Simulation summary

Q: What does r²SCAN+rVV10 give for the clean TiN(100) surface after uptake of 16.8 Cl atoms/nm² (in-plane supercell area: 0.71 nm2) (remark: a rebuilt layer, which a real surface needn't reach; from a provisional projection; the slab may be too thin)?
A: The mean Cl-Ti ICOHP (added Cl bonded to 1 Ti) is -4.89 eV and the mean Cl-Ti bond order ICOBI (added Cl bonded to 1 Ti) is 1.08.

Task: estimate the r²SCAN+rVV10 result for initially clean anatase TiO2(101) after adsorption of 2.6 HCl/nm² (in-plane supercell area: 1.16 nm2) (remark: from a provisional projection).
Answer: mean Cl-Ti ICOHP (added Cl bonded to 1 Ti) -4.19 eV and mean Cl-Ti bond order ICOBI (added Cl bonded to 1 Ti) 0.86